crystal & symmetry & observed & functional & enthalpy of formation [eV/atom] \\
\hline
CuRbC$_{2}$ & P4$_{2}$/mmc & - & DFT (r2SCAN) & 0.23 \\
Pt$_{3}$Ni$_{3}$Fe$_{2}$ & Pmmm & - & DFT (r2SCAN) & -0.26 \\
Mn6PtGa & P4/mmm & - & DFT (r2SCAN) & -0.27 \\
AgZn2BS4 & P-42m & - & r2SCANh & -0.60 \\
Si$_{2}$O$_{3}$Br$_{2}$ & P321 & - & rev-vdW-DF2 & -2.08 \\
Tm$_2$NiAs$_2$ & P6$_3$/mmc & - & DFT (PBE) & -1.22 \\
Mg$_{5}$B$_{6}$O$_{14}$ & P-1 & - & PBE0 & -2.66 \\
MnCdBr$_{4}$ & R-3m & - & r2SCAN+rVV10 & -1.13 \\
RbFeS$_{2}$O$_{8}$ & P-3 & - & r2SCAN+U & -1.80 \\
GdRh2Zn & Fm-3m & - & DFT (r2SCAN) & -0.60 \\
ilmenite TiNiO$_{3}$ & - & formation enthalpy = -1202.4 kJ/mol (298 K) & DFT (r2SCAN) & -2.48 \\
V$_{2}$AlO$_{4}$ & I4$_{1}$/amd & - & r2SCAN+U & -2.77 \\
MoZrF$_{6}$ & Fm-3m & - & DFT (r2SCAN) & -3.10 \\
AlEu$_{2}$F$_{7}$ & C2/m & - & DFT (PBE) & -3.63 \\
NbInS$_{2}$ & P-6m2 & - & DFT (r2SCAN) & -1.04 \\
Ni$_{2}$CdO$_{4}$ & I4$_{1}$/amd & - & DFT (r2SCAN) & -1.12 \\